Simulation summary

At the one-shot HSE06 on r2SCAN+rVV10 orbitals and geometries level, an unsupported 6-cation-layer (010) slab cleaved from ferroelectric o-HfO2 (Pca21) (polar axis c, 2×1 cell, bare, doped with 2 La for Hf and 1 O vacancy per 53 Å² cell, dopants in the second cation layer at the face with the higher vacuum level before doping) (remark: not checked against measurements) shows a La solution energy with hexagonal La2O3 as reactant and monoclinic HfO2 as product of -0.587 eV per La. According to r²SCAN, an H on metal at an O vacancy holding two H (charge 0) in amorphous indium gallium zinc oxide with an atomic ratio of In:Ga:Zn = 4:1:1 (remark: such values missed their lab check, which had only other elements; a learned potential made the glass; some sites include a lasting rearrangement of the glass) has a mean magnitude of the ²H quadrupolar coupling constant C_Q over 14 sites of 0.051 MHz, a magnitude of the ²H NQCC C_Q, lowest of 14 sites of 0.016 MHz, an upper end of the range of ²H C_Q magnitudes at 14 sites of 0.077 MHz, a ²H NQCC (C_Q) magnitude scatter (1σ, N = 14 sites) of 0.019 MHz, an average absolute quadrupolar coupling constant C_Q of H-2, 7 sites bonded to 2 In of 0.059 MHz and an average absolute quadrupolar coupling constant C_Q of H-2, 3 sites bonded to 3 In of 0.028 MHz. At the r²SCAN level, an H atom (neighbours Ga at 1.66 Å (which has 4 O), In at 2.28 Å (5 O); nearest O at 2.55 and 2.75 Å) at an O vacancy holding one H (charge +1; as H on metal; the missing O was bonded to 2 In and 1 Ga; nearest metals Ga at 1.7 Å, In at 2.2 Å, In at 2.3 Å, In at 3.6 Å and In at 3.7 Å) in amorphous In-Ga-O with In:Ga = 1:1 (remark: such values missed their lab check, which had only other elements; a learned potential made the glass) shows a ²H quadrupole coupling C_Q (eQV_zz/h) of 0.053 MHz and a ηQ of 0.15. According to rev-vdW-DF2, the I-covered (6.0 atoms/nm²), Co/Si-terminated CoSi(100) surface with one H adatom added (slab cell with a surface area of 1.17 nm²) has a net Bader charge of the adsorbate of -0.20 e, a work function shift upon adsorption of -0.03 eV and a highest-frequency harmonic mode of the adsorbate of 1305 cm^-1. According to rev-vdW-DF2, Pt_Ni in FM Ni(100) (site depth 3.4 Å) has a perpendicular height of platinum measured from the outermost atoms of the clean surface of -3.41 Å, a distance of Pt from the ideal lattice position of 0.03 Å, a r(Pt–nearest Ni) of 2.51 Å, a Pt Bader charge of -0.53 e, a Δm of the slab of -0.2 μB and a maximum host-atom displacement Δr_max of 0.09 Å. At the r²SCAN level, an O atom (bonded to 3 Ga; 3.06 Å from the defect) at an O vacancy (charge +2; the missing O was bonded to 2 Ga and 1 Zn; nearest metals Zn at 2.1 Å, Ga at 2.4 Å, Ga at 2.6 Å, Ga at 2.9 Å and Ga at 3.2 Å) in amorphous Ga-Zn-O with Ga:Zn = 5:1 (remark: such values missed their lab check; a learned potential made the glass) shows a ¹⁷O quadrupolar coupling constant C_Q of 5.17 MHz and a ηQ of 0.22. At the r2SCAN+rVV10 level, the band of the O-H stretch of weakly hydrogen-bonded OH bonded to Si (one mode per cell) at the reacting site after the step O-SiMe3* + SiH2Cl2 → O-SiH2Cl* + SiMe3Cl (earlier: SiMe3(NMe2) binds at O-H and loses NMe2 as HNMe2) on SiO2(101) (α-cristobalite, 4.9 single silanols/nm²) (1.6 nm² per periodic cell) (remark: such values missed their lab check in r2SCAN+rVV10; the product may have lower forms) shows a harmonic frequency of 3743 cm^-1 and a harmonic frequency with H replaced by D of 2725 cm^-1. According to HSE06 ΔSCF on r2SCAN+rVV10 geometries, a surface Y atom (bonded to 5 O, and to O of the adsorbate; 1.5 Å below the adsorbate-free surface's top heavy atom) beside reacted EtOH (split into C2H5O (on Y) and H (on O)) on OH-terminated bixbyite Y2O3(111) with a bridging OH density of 3.1 nm⁻² (at a coverage of 0.52/nm²) (remark: its lab check passed, but had no case like this; other products may be lower; less sure for a transition metal in a compound) has a ΔBE(Y 3d5/2) vs. the substrate peak of 0.19 eV. At the r²SCAN level, an O atom (bonded to 3 In and 1 Zn; 2.88 Å from the defect) at interstitial H (charge -1; as a hydroxyl; nearest metals In at 2.5 Å, In at 2.5 Å, In at 2.7 Å, Zn at 2.8 Å and In at 2.9 Å) in amorphous In-Zn oxide (In:Zn = 1:1) (remark: such values missed their lab check; a learned potential made the glass; it may ionize in a larger cell; metals trap two of the electrons, and in HSE06 such forms are almost never as stable as charge +1; the sign means little, as η is near 1) shows a ¹⁷O quadrupolar coupling constant C_Q of 3.50 MHz and a ηQ of 0.98. According to rev-vdW-DF2, an ordered monolayer of the phosphonic acid C6H2F5O3P (R-PO(OH)2 → RPO3H* + H*, R = pentafluorophenyl, H* on a surface anion) on α-Al2O3 (surface orientation (0001), no adsorbates) (remark: this kind of calculation missed its lab check; at one density or more, protons moved, so the layer isn't quite the equation's product; at one density or more, includes a rearrangement of the surface) has a SAM packing density with the lowest energy per adsorbate (2.04 vs 2.56 vs 3.41) of 2.56 molecules/nm². According to DFT-LDA, Y-doped antipolar orthorhombic Pbca Hf0.5Zr0.5O2 with 12.5% Y on the cation sites and 3.12% charge-compensating O vacancies on the O sites (in-plane lattice fixed to the polar phase's (111) plane at 0% biaxial strain, most stable orientation of this phase, one Hf14Zr14Y4O62 special quasirandom structure) (remark: not checked against measurements) has a shortest axis of the pseudocubic unit cell of 5.023 Å, a middle pseudocubic lattice parameter of 5.086 Å and a longest pseudocubic lattice parameter of 5.174 Å. At the HISS level, the Ga_Al substitutional defect near the Al2O3/GaN(0001) interface (2.8 Å into the amorphous Al2O3 from interface 1, the Ga face, (0001), of GaN against Al2O3, at a site bonded to 6 O, Fermi level at the VBM of GaN, against α-Ga and fcc Al) (remark: one site in one model; a hybrid's energy for a metal is a doubtful reference; not checked against measurements) shows a formation energy (q = 0) of 3.29 eV. At the rev-vdW-DF2//r2SCAN+rVV10 level, the reaction O(surface) + Cl2(g) → 2 Cl(surface) + 1/2 O2(g) on initially bare rutile GeO2(110), after replacing 2.8 O per nm² by 2 Cl each (1.07 nm² cell) (remark: not checked against measurements; sensitive to the slab's thickness) shows a mean reaction energy between zero coverage and this coverage of -0.25 eV. According to LC-ωPBE-D3(BJ)/SMD//B3LYP-D4, the aqueous oxidation of the Ge-Si bond of GeH3-SiH3 (a cluster model of SiGe) by H2O2 with NH3 (3 further explicit waters, etchant at 1 mol/L, its parts already together, multistep oxidation) (remark: this method missed its lab check; the change with temperature is unreliable; ωB97M-V's barriers for Ge and SiGe are far above those from measured etch rates) has a log₁₀(k_TST/s⁻¹) per bond (80 °C, [preassociated etchant] = 1 M) of -3.7. At the r2SCAN+rVV10 level, the reaction N-H* + N-Ti(OiPr)3* → (N)2Ti(OiPr)2* + iPrOH (later ligand exchange; following N-H* + Ti(OiPr)4 → N-Ti(OiPr)3* + iPrOH; the grafted Ti is bonded to one NH of the surface) on β-Si3N4(0001) terminated with 6.0 NH2 and 6.0 NH groups per nm² (A_cell = 1.50 nm²) (remark: this method missed its lab check on barriers; may be largely strain) shows an activation energy of 1.09 eV, a back-reaction barrier from the surface-bound products of 0.22 eV and an overall Ea (max. rise from any state to a later state, incl. desorption) of 1.53 eV. At the DD-r2SCAN level, Sc on Ga's site next to interstitial N in wurtzite GaN [P63mc] (net spin 2 μB at charge +1 and 1 μB at charge 0) shows a (+/0) thermodynamic transition level above the valence band edge of 1.65 eV and a (+/0) thermodynamic transition level below the conduction band edge of 2.04 eV. At the r²SCAN level, a Zn atom (bonded to 4 O; 3.10 Å from the defect) at an O vacancy (charge +2; the missing O was bonded to 1 In and 2 Ga; nearest metals Ga at 1.7 Å, Ga at 2.2 Å, In at 2.3 Å, Zn at 3.1 Å and In at 3.3 Å) in amorphous In-Ga-Zn oxide (In:Ga:Zn = 2:1:1) (remark: not checked against measurements; a learned potential made the glass; includes a lasting rearrangement of the glass; without the cell's charged background, about 0.2 eV higher per unit of positive charge; with the core hole its sign may differ) shows a Zn 1s binding energy shift in the initial-state approximation, relative to the Zn mean in the pristine film of 0.37 eV and an initial-state chemical shift of the Zn 1s XPS binding energy from the same atom's defect-free value of 0.05 eV. At the r2SCAN+rVV10 level, substitutional Br on the Te site in rhombohedral Bi3SbTe6 [#166] (atomically ordered alloy, substitution at the 3a Wyckoff site, 6 neighbouring Bi atoms, average site–Bi distance 3.26 Å) shows a QTAIM charge of the Br atom with the defect in the +1 charge state of -0.64 e. At the LDA + Kubo-Greenwood on PBEsol geometries level, amorphous Ru36Al54O10 (melt-quenched, atoms at rest) (remark: the same calculation in r2SCAN missed its lab check on glasses; the true value may be far higher, owing to localization; its elements have begun to separate, so it may depend on the cell's size; a learned potential made the glass) shows a residual (temperature-independent) part of the resistivity of 315 uOhm cm. According to r²SCAN, the recoil ejection of HfF from the surface of (001)-oriented fluorinated monoclinic HfO2 with 7.6 bridging F per nm², then modified by 0.9 exchanges per nm² of O for 2 F (outward-normal kick to the whole HfF group incl. shared ligands, 5 Hf-O, 1 Hf-F and 1 F-Hf bonds to the surface, Hf 2.23 Å below the highest atom, 1.06 nm² cell, 0 K) has an avg. Bader charge (bonded F neighbors, pre-kick) of -0.74 e, an avg. Bader charge (bonded Hf neighbors, pre-kick) of 2.74 e and an avg. Bader charge (bonded O neighbors, pre-kick) of -1.29 e. According to harmonic transition-state theory on rev-vdW-DF2, HCOOH* → HCO* + OH* over Mo(110) precovered with acetylacetonate at 2.3 nm⁻² (1.75 nm² cell, acac: acetylacetonate) (remark: this method missed its lab check on clean surfaces' barriers; the layer has a lower arrangement that the search missed; any barrier to entering the layer is left out) has a log₁₀ of the reaction probability per gas-surface collision at 300 °C, without blocking by the layer of -0.1. According to r²SCAN, a Zn atom (neighbours O at 1.92, 2.01 and 2.03 Å; H at 1.66 Å; nearest metal Zn at 2.94 Å; 1.66 Å from the defect) at interstitial H (charge -1; as H on metal; nearest metals Zn at 1.7 Å, Zn at 1.8 Å, Zn at 2.2 Å, Zn at 2.7 Å and Zn at 2.7 Å) in amorphous In-Zn oxide (In:Zn = 1:5) (remark: not checked against measurements; a learned potential made the glass; usually not the lowest form at this charge; without the cell's charged background, about 0.2 eV higher per unit of positive charge; with the core hole its sign may differ) has a Zn 1s binding energy shift in the initial-state approximation, relative to the Zn mean in the pristine film of 0.39 eV and an initial-state chemical shift of the Zn 1s XPS binding energy from the same atom's defect-free value of -0.39 eV. According to ωB97M-V/SMD//B3LYP-D4, hydrolytic Si–N scission mediated by aqueous NH3 in a Si(OH)3-NHSi(OH)3 cluster representing silicon nitride (3 extra explicit H2O, [etchant] = 1 M, associative pathway) (remark: this method missed its lab check; the change with temperature is unreliable; ωB97M-V's Si-N barriers are far below those from measured etch rates) has a maximum Gibbs energy rise from the reactants or any minimum to a later transition state at 80 °C of 73.0 kJ/mol and a log10(k_Eyring/s⁻¹) per bond at 80 °C with 1 mol/L etchant of 2.1. At the PBE0-D3(BJ)//ωB97X-D3(BJ) level, the gas-phase dissociative electron attachment e⁻ + BH(tBu)2 → B(tBu)2 + H⁻ (remark: not checked against measurements) shows a minimum energy thermochemically required for the reaction at 0 K of 3.61 eV.